With WC, we obtain for Ti2NbV2Fe (space group C2/m) a calculated band gap of 0.00 eV.